DFT-PBE gives a neutral Sc-on-Sr antisite (Sc_Sr) in SrSc2HfGe2 (space group I4mm) (30-atom host supercell) an average outward relaxation of the first-neighbor shell around the defect of -0.221 Å and a maximum atomic displacement in the host lattice of 0.295 Å.
DFT-r2SCAN gives W substituting for Hf in Ta2Hf2CN3 (space group P-6m2) (1 in 8) (remark: doubtful) a substitution energy of 3.65 eV.
DFT-PBEsol gives ordered Sn0.5Si0.5O2 (space group C2) a mean atomic volume of 17.7 Å^3/atom.
DFT-HSE06 predicts that a sheet of AlBN2 has an ionisation energy of 6.19 eV.
HSE03 gives a sheet of tetradymite-type Sb2SeTe2 (space group R-3m) (3 monolayers) a conduction band minimum below the vacuum level of 4.42 eV.
DFT-PBEsol predicts that a (100) film of ordered PtGe0.5Si0.5 (~7 Å thick, indexed on the ordered crystal's axes) has an electronic density of states near the Fermi level (within about 0.2 eV) of 0.409 states/eV per atom.
PET-OMAD-S (machine-learned potential) gives a neutral Au vacancy defect (Vac_Au) in LiAu2 (space group P-3m1) (+1.2% equibiaxial strain in (0001) ∥ cubic {111}, supercell size: 27 atoms, μ at the Li-rich limit) an E_form of 0.51 eV.
DFT (LDA) predicts that YThN2 (space group P4/mmm) has a mean atomic volume of 15.5 Å^3/atom.